Simulation summary

- hexagonal InS2Ta (P-6m2): WC DOS within ~0.4 eV of E_F 0.327 states/eV per atom
- STeW, two-dimensional (2D) nanosheet, two layers, turned 180°, S over W: HSE06 (remark: doubtful) electron affinity (EA) 2.91 eV
- trigonal Al4BaCaPb2Si2 (P3m1), 1 + 1 superlattice: PBE+D3(BJ) (remark: doubtful: it includes the strain energy of another functional's geometry) formation enthalpy -0.13 eV/atom
- YLuO3 (P3m1), 1 + 1 superlattice: mBJ CBM effective mass 1.07 m0
- PtSe2 (platinum diselenide), two-dimensional (2D) nanosheet, two layers, parallel, Se over Se: PBE+D3(BJ) a-axis length 3.707 Å, average nearest-neighbor distance 2.516 Å, thickness between the outermost atoms 8.822 Å, center-to-center interlayer distance 6.174 Å
- hexagonal Ba3BiP (P6_3/mmc): PBE mean atomic volume 42.7 Å^3/atom
- BiSbSe2Te, two-dimensional (2D) nanosheet, two layers, parallel, Se over Sb: LDA electron affinity (EA) 4.90 eV
- Zn4Se2TeS (Pm), 2 + 2 superlattice: PBEsol CBM effective mass 0.11 m0